Calculated properties

Within r2SCAN+rVV10, C₈H₅Br₃FNO [P-1] is found to have a nearest neighbours (H–N) of 1.01 Å, a nearest neighbours (C–H) of 1.08 Å, a nearest neighbours (C–O) of 1.21 Å, a nearest neighbours (C–F) of 1.35 Å, a nearest neighbours (C–C) of 1.38 Å and a nearest neighbours (C–Br) of 1.94 Å.
GaMn₂Mg₃ [Fd-3m] was studied in r2SCAN meta-GGA, where its nearest neighbours (Mn–Ga) equals 2.60 Å and its nearest neighbours (Mg–Mn) equals 2.92 Å.
MnSrRbBr₅ [C2/c] was studied in r2SCAN+U+rVV10, where its nearest neighbours (Mn–Br) equals 2.51 Å, its nearest neighbours (Sr–Br) equals 2.91 Å and its nearest neighbours (Rb–Br) equals 3.31 Å.
Within r2SCAN meta-GGA, MnCoS₃ [P-1] is found to have a nearest neighbours (Co–S) of 2.23 Å and a nearest neighbours (Mn–S) of 2.26 Å.
Co₄MgGe₆ [I-42m] was studied in r2SCAN meta-GGA, where its nearest neighbours (Co–Ge) equals 2.28 Å and its nearest neighbours (Mg–Co) equals 2.84 Å.
Within r2SCAN+rVV10, C₁₈H₁₄BrN₃O₂ [P-1] is found to have a nearest neighbours (C–H) of 1.08 Å, a nearest neighbours (C–O) of 1.22 Å, a nearest neighbours (C–N) of 1.31 Å, a nearest neighbours (N–N) of 1.33 Å, a nearest neighbours (C–C) of 1.38 Å and a nearest neighbours (C–Br) of 1.90 Å.
Ga₂BeLa₂O₇ [P-42₁m] was studied in r2SCAN meta-GGA, where its nearest neighbours (Be–O) equals 1.67 Å, its nearest neighbours (Ga–O) equals 1.82 Å and its nearest neighbours (La–O) equals 2.41 Å.
Within r2SCAN meta-GGA, Cs3LiIrO4 [C2/c] is found to have a nearest neighbours (Ir–O) of 1.91 Å, a nearest neighbours (Li–O) of 1.97 Å and a nearest neighbours (Cs–O) of 2.98 Å.
RuTmGe [Pnma] was studied in r2SCAN meta-GGA, where its nearest neighbours (Ru–Ge) equals 2.51 Å and its nearest neighbours (Tm–Ru) equals 2.89 Å.
Within r2SCAN meta-GGA, In₂Mg₂Ba₃ [Pbcm] is found to have a nearest neighbours (Mg–In) of 3.00 Å and a nearest neighbours (Ba–In) of 3.56 Å.
MgCuF₅ [P2₁/c] was studied in r2SCAN meta-GGA, where its nearest neighbours (Cu–F) equals 1.84 Å and its nearest neighbours (Mg–F) equals 1.92 Å.
Mn2Co4AlGe [R-3m] was studied in r2SCAN meta-GGA, where its nearest neighbours (Co–Ge) equals 2.44 Å, its nearest neighbours (Mn–Co) equals 2.44 Å and its nearest neighbours (Co–Al) equals 2.46 Å.
Tc₂Ra₃O₇ [I4/mmm] was studied in r2SCAN meta-GGA, where its nearest neighbours (Tc–O) equals 2.01 Å and its nearest neighbours (Ra–O) equals 2.84 Å.
La6ScZn5 [Cmmm] was studied in r2SCAN meta-GGA, where its nearest neighbours (La–Zn) equals 3.14 Å and its nearest neighbours (La–Sc) equals 3.37 Å.
TaCu₂Se₄ [P-42m] was studied in r2SCAN+rVV10, where its nearest neighbours (Cu–Se) equals 2.41 Å and its nearest neighbours (Ta–Se) equals 2.42 Å.
ScHgNaCl₆ [P-31c] was studied in r2SCAN+rVV10, where its nearest neighbours (Sc–Cl) equals 2.50 Å, its nearest neighbours (Hg–Cl) equals 2.67 Å and its nearest neighbours (Na–Cl) equals 2.79 Å.
Within r2SCAN+rVV10, SnPb₃Ca₂Te₆ [C2/m] is found to have a nearest neighbours (Sn–Te) of 3.17 Å, a nearest neighbours (Ca–Te) of 3.18 Å and a nearest neighbours (Pb–Te) of 3.25 Å.
BiAgCs₂ [Cmcm] was studied in r2SCAN+rVV10, where its nearest neighbours (Ag–Bi) equals 2.76 Å and its nearest neighbours (Cs–Ag) equals 3.89 Å.
Within r2SCAN meta-GGA, K5PaO5 [C2/m] is found to have a nearest neighbours (Pa–O) of 2.13 Å and a nearest neighbours (K–O) of 2.58 Å.
Y2RhPt3Si4 [P-4m2] was studied in r2SCAN meta-GGA, where its nearest neighbours (Pt–Si) equals 2.40 Å, its nearest neighbours (Rh–Si) equals 2.45 Å and its nearest neighbours (Y–Si) equals 3.13 Å.
Ga₂PtLaSi [I4mm] was studied in r2SCAN meta-GGA, where its nearest neighbours (Pt–Si) equals 2.34 Å, its nearest neighbours (Pt–Ga) equals 2.50 Å and its nearest neighbours (La–Si) equals 3.18 Å.
Within r2SCAN+rVV10, La₈AsP₃Se₄ [R-3m] is found to have a nearest neighbours (La–P) of 2.97 Å, a nearest neighbours (La–As) of 3.01 Å and a nearest neighbours (La–Se) of 3.07 Å.
Ca₅NaO₆ [C2/m] was studied in r2SCAN meta-GGA, where its nearest neighbours (Ca–O) equals 2.32 Å and its nearest neighbours (Na–O) equals 2.47 Å.
potassium hexabromoiridate(IV) (K₂IrBr₆) [C2/m] was studied in r2SCAN+rVV10, where its nearest neighbours (Ir–Br) equals 2.46 Å and its nearest neighbours (K–Br) equals 3.33 Å.